DFT results

We ran DFT (r2SCAN) on rhombohedral Ru2RbF6 (space group R-3m, #166) and found that its magnetic moment is 0.11 μB per atom.
We ran DFT (r2SCAN) on hexagonal Mo3C2H (space group P63/mmc, #194) and found that its magnetic moment is 0.00 μB per atom.
We ran r2SCAN+U on monoclinic WTiO4 (space group P2/m, #10) and found that its magnetic moment is 0.00 μB per atom.
When monoclinic V2TiO4 (space group Cm, #8) is calculated with r2SCAN+U, the magnetic moment is 0.00 μB per atom.
When tetragonal magnesium indium telluride (space group I-4, #82) is calculated with r2SCAN+rVV10, the magnetic moment is 0.00 μB per atom.
When trigonal Ni2Bi2S5 (space group P-3, #147) is calculated with r2SCAN+rVV10 (remark: the magnetic order is undecided), the magnetic moment is 0.06 μB per atom.
We ran DFT (r2SCAN) on orthorhombic La3O4F (space group Cmcm, #63) and found that its magnetic moment is 0.00 μB per atom.
When PtSeO5 (space group P3) is calculated with r2SCAN+rVV10 (remark: the magnetic order is undecided), the magnetic moment is 0.05 μB per atom.